Computed values

* low-cristobalite SiO2 (101) facet terminated by single silanols at 4.9/nm², C atom (in C5H5Mn; bonded to H, 2 C and Mn; one of 5 alike) of the adsorbed product of the step O-H* + MnCp2 → O-Mn(C5H5)* + CpH, coverage 0.61 per nm²: HSE06 ΔSCF on r2SCAN+rVV10 geometries (remark: not checked against measurements; the product may have lower forms) EB(C 1s) − EB(C 1s of C bonded to 4 H in gas-phase CH4) -1.08 eV